OsKCsO$_{4}$ in I$\bar{4}$
functional: r²SCAN
remark: without LO-TO splitting
top optical phonon: 895 cm⁻¹